{"compound": "aluminum oxide (Al2O3)", "space_group": "P63/mmc, hexagonal", "system": "(10-10) surface plane, 10.5 Å slab", "method": "sX-LDA", "computed energy gap [eV]": 3.92, "experiment": "bulk Al2O3 (sapphire, R-3c): band gap = 9.0 eV"}
{"compound": "barium copper fluoride (Ba2CuF6)", "space_group": "Cmce, orthorhombic", "method": "HSE", "computed energy gap [eV]": 4.86}
{"compound": "niobium palladium sulfide (Nb2PdS6)", "space_group": "C2/m, monoclinic", "method": "r2SCAN+SOC", "computed energy gap [eV]": 0.00}
{"compound": "SrSeO3", "space_group": "Pnma, orthorhombic", "system": "(100) surface plane, 12.5 Å slab", "method": "TM", "remark": "doubtful: the run may have ended in a false, metastable or unconverged electronic or spin state", "computed energy gap [eV]": 2.78}
{"compound": "silver copper aluminum sulfide (AgCuAl2S4)", "space_group": "I-42m, tetragonal", "system": "(100) surface plane, 13.3 Å slab", "method": "sX-LDA", "computed energy gap [eV]": 1.41}
{"compound": "Ba2SrAg", "space_group": "Pnma", "system": "(100) surface, 12.7 Å film", "method": "HSE", "computed energy gap [eV]": 0.00}
{"compound": "Rh5In6", "space_group": "Immm", "system": "(001) surface, 13.6 Å film", "method": "HSE", "computed energy gap [eV]": 0.00}
{"compound": "Ta-Rh compound TaRh4", "space_group": "I4/mmm, tetragonal", "method": "HISS", "computed energy gap [eV]": 0.00}
{"compound": "Ge5Si4C", "space_group": "R3m", "method": "HISS", "computed energy gap [eV]": 0.00}
{"compound": "Zr3Ru2Si4", "space_group": "C2/m", "system": "(010) surface, 6.0 Å film", "method": "HSE12", "computed energy gap [eV]": 0.00}
{"compound": "calcium yttrium selenide (CaY2Se4)", "space_group": "Imma, orthorhombic", "method": "WC", "computed energy gap [eV]": 1.03}
{"compound": "La-Rh-Pt-Sn compound La3RhPt2Sn3", "space_group": "P-62m, hexagonal", "system": "(10-10) surface plane, 13.1 Å slab", "method": "HSE", "computed energy gap [eV]": 0.00}
{"compound": "CdAl4Sb4Se", "space_group": "Cm", "method": "r²SCAN", "computed energy gap [eV]": 1.18}
{"compound": "B8P6SbAs", "space_group": "Amm2", "method": "GW (G0W0 from r2SCAN)", "computed energy gap [eV]": 1.80}
{"compound": "Ca-Pd-Au compound Ca7Pd2Au2", "space_group": "Imm2, orthorhombic", "system": "(010) surface plane, 22.9 Å slab", "method": "HSE", "computed energy gap [eV]": 0.00}
{"compound": "Nb-Au compound NbAu4", "space_group": "I4/mmm, tetragonal", "method": "rev-vdW-DF2", "computed energy gap [eV]": 0.00}
{"compound": "Fe-Zn compound FeZn2", "space_group": "I41/amd, tetragonal", "system": "(001) surface plane, 5.4 Å slab", "method": "HSEsol", "computed energy gap [eV]": 0.00}
{"compound": "cesium strontium bromide (CsSrBr3)", "space_group": "R3c, rhombohedral", "system": "(11-20) surface plane, 4.2 Å slab", "method": "HSEsol", "computed energy gap [eV]": 5.06}
{"compound": "Cs2AgAuCl4F2", "space_group": "Fmmm, orthorhombic", "method": "HSE", "remark": "doubtful: two programs disagree under PBEsol", "computed energy gap [eV]": 2.26}
{"compound": "titanium chloride (TiCl2)", "space_group": "Fmm2, orthorhombic", "system": "free-standing 2D crystal, number of layers: 4", "method": "r2SCAN+D3(BJ)", "computed energy gap [eV]": 0.92}
{"compound": "SrCa2O3", "space_group": "P-3m1", "method": "HSE", "computed energy gap [eV]": 5.00}
{"compound": "CoPt8", "space_group": "I4/mmm", "system": "(100) surface, 4.1 Å film", "method": "r²SCAN", "computed energy gap [eV]": 0.00}
{"compound": "strontium manganese antimonide (SrMnSb2)", "space_group": "P4/nmm, tetragonal", "system": "(101) surface plane, 12.2 Å slab", "method": "mBEEF", "remark": "not the ground state", "computed energy gap [eV]": 0.00}
{"compound": "Li2AgAsS4", "space_group": "I-42m, tetragonal", "method": "HSE", "computed energy gap [eV]": 2.69}
{"compound": "Hf2TiSnTe2S6", "space_group": "Pm, monoclinic", "method": "HSE06+D3(BJ)", "computed energy gap [eV]": 0.00}
{"compound": "SrRhZnIn", "space_group": "R3m", "method": "optPBE-vdW", "computed energy gap [eV]": 0.00}
{"compound": "GeO2", "system": "(001) film, about 10 Å thick", "method": "HISS", "computed energy gap [eV]": 5.40}
{"compound": "scandium manganese lead silicide (Sc2Mn2PbSi)", "space_group": "Imma, orthorhombic", "method": "GGA-PBEsol", "computed energy gap [eV]": 0.00}
{"compound": "barium strontium iridium sulfide (Ba2Sr2IrS6)", "space_group": "R32, rhombohedral", "method": "HSE", "computed energy gap [eV]": 0.00}
{"compound": "MoCu", "space_group": "P4/mmm", "system": "(110) surface, 9.0 Å film", "method": "SCAN+rVV10", "computed energy gap [eV]": 0.00}
{"compound": "Mg-La-Y-Ag compound MgLaYAg", "space_group": "P4mm, tetragonal", "system": "(110) surface plane, 5.3 Å slab", "method": "MS-PBEl", "computed energy gap [eV]": 0.00}
{"compound": "hafnium oxide (Hf3O)", "space_group": "P6322, hexagonal", "system": "(11-20) surface plane, 8.3 Å slab", "method": "HSE", "computed energy gap [eV]": 0.00}